Simulation summary

We ran optB88-vdW//rev-vdW-DF2 on the loss of one H atom from adsorbed CHCHCHC to the Ru(0001) surface, leaving CCHCHC* and H* (remark: not checked against measurements) and found that its reaction energy with each species adsorbed separately is -0.21 eV.